Calculated properties

DFT-LDA gives dizirconium silicide in I4/mcm ([001] axis strained uniaxially by +1.5%) a density of states within about 0.2 eV of the Fermi level of 0.598 states/eV per atom.
DFT (PBEsol) predicts that VWZn in P3m1 ((11-20) biaxial strain, ε∥ = +2%, ε⊥ = 0) has a density of states within about 0.2 eV of the Fermi level of 0.818 states/eV per atom, a mean Fermi velocity of 2.870 10⁵ m/s, an energy relative to the unstrained cell of 16.52 meV/atom and a mean in-plane stress, positive in tension of 8.916 GPa.
rev-vdW-DF2 predicts that Hf3NbO8 in P-4m2 (-2.25% biaxial strain in the (001) plane) (remark: doubtful: the average over energy may be far from the value at the Fermi level itself, and can even change the other way) has a density of states within about 0.4 eV of the Fermi level of 0.327 states/eV per atom.
rVV10 gives TaWMo2S8 in P3m1 an elastic constant C33 of 58.73 GPa, an elastic constant C44 of 11.67 GPa and a Poisson's ratio (Hill average) of 0.257.